A (11-20)-oriented surface of calcium copper arsenide CaCuAs in P-6m2, no. 187 (6.1 Å film) was studied in SevenNet-0 (machine-learned potential), where its surface energy equals 0.84 J/m2.
Vac_Ba[0] (next to 4 Au and 3 Cu) in intermetallic Ba2AuCu in Pmc2_1, no. 26 (32-atom cell, from the pure elements) was studied in DFT-r2SCAN, where its formation energy equals 1.66 eV.
The (110) surface of ZrRuSb in F-43m (15.5 Å film) was studied in r2SCAN+SOC, where its work function equals 3.91 eV.
BaIrPtS4O2 in C2 was studied in DFT-PBEsol, where its density of states within about 0.4 eV of the Fermi level equals 0.673 states/eV per atom.
Within DFT-r2SCAN, a (101)-oriented surface of lutetium molybdenum oxide Lu2MoO6 in I-42m, no. 121 (7.7 Å film) is found to have an ionization energy of 6.71 eV.
A two-dimensional (2D) nanosheet of BiSbSTe2 was studied in DFT-PBEsol, where its electron affinity equals 4.40 eV.
W substituting for Sc in ScHCl in R-3m (1 in 8) was studied in HSE12s, where its density of states within about 0.4 eV of the Fermi level equals 0.217 states/eV per atom.
Within DFT-r2SCAN, a neutral Mn vacancy in MnCo3 in P-6m2 (36-atom cell) (remark: doubtful) is found to have a net spin moment of the cell of 76.44 μB.
Within rev-vdW-DF2, a (11-20)-oriented surface of titanium cobalt sulfide Ti3CoS6 in R-3, no. 148 (11.5 Å film) is found to have a work function of 5.51 eV.
Within DFT-HSE06, the strontium silver germanide Sr2Ag2Ge in C2/c, no. 15 is found to have a density of states within about 0.2 eV of the Fermi level of 0.129 states/eV per atom.
Within DFT-PBEsol, BaCa2Pb in Cmcm is found to have a volume of 39.0 Å³/atom.
the (110) RhAsS surface in P2_13, no. 198 (8.1 Å film) was studied in DFT-PBEsol, where its electron affinity equals 4.51 eV.
Within DFT-r2SCAN, a (100)-oriented surface of cesium calcium manganese chloride CsCaMnCl6 in C2, no. 5 (3.5 Å film) is found to have a surface energy of 0.18 J/m2.
Within DFT-HSE06, Ar_i[0] in potassium lithium palladium chloride KLiPdCl6 in P312, no. 149 (27-atom cell) is found to have a calculated widest gap near the Fermi level of 2.633 eV and a calculated gap between filled and empty levels of 2.633 eV.
B_i[0] in ordered CoGe0.375Si0.625 in R3, no. 146 (64-atom cell) was studied in DFT-HSE06, where its calculated gap between filled and empty levels equals 0.000 eV.
Within DFT-PBEsol, the (001) intermetallic Ti5NbAl6 surface in Immm, no. 71 (11.9 Å film) is found to have a calculated band gap of 0.00 eV.
Within DFT-r2SCAN, H_i[0] in gallium aluminum antimonide GaAl5Sb6 in R3, no. 146 (48-atom cell) is found to have a largest shift of a host atom of 0.890 Å.
Within DFT-PBEsol, In_Pb (site 3 of 3) in lead titanium tin oxide Pb3TiSn2O9 in P3m1, no. 156 (1 in 6) is found to have a substitution energy of 1.14 eV.
Within vdW-DF3-opt2, Y_Mg[0] in intermetallic Mg3Y in Pm-3m, no. 221 (32-atom cell) is found to have a density of states within about 0.4 eV of the Fermi level of 0.847 states/eV per atom.
Vac_Rh[0] in intermetallic FeIr2Rh in Pmm2, no. 25 (32-atom cell) was studied in DFT-PBEsol (remark: not the ground state), where its mean outward shift of the defect site's first shell of neighbours equals -0.034 Å and its largest shift of a host atom equals 0.050 Å.
A (110)-oriented surface of potassium vanadium chloride KVCl6 in F-43m, no. 216 (17.0 Å film) was studied in HISS, where its calculated band gap equals 2.43 eV.
Within DFT-HSE06, Vac_As[0] in a sheet of AsSe2 (30-atom cell) (remark: doubtful: the k-mesh, or the interpolation on it, may be too coarse) is found to have an ionization energy of 5.44 eV.
Within DFT-r2SCAN, La_Y in yttrium molybdenum oxide Y6MoO12 in R-3, no. 148 (1 in 12) is found to have a substitution energy of 0.65 eV.
intermetallic V8W in I4/mmm, no. 139 was studied in DFT-PBEsol, where its volume equals 13.3 Å³/atom.